Calculations on hexagonal V2AlC(0001)/monoclinic MoO2(100) with r2SCAN+rVV10 yield a work of interfacial separation of 3.69 J/m^2, a shortest interatomic distance across the interface of 2.07 angstrom and a work function of V2AlC minus that of MoO2 of 0.69 eV.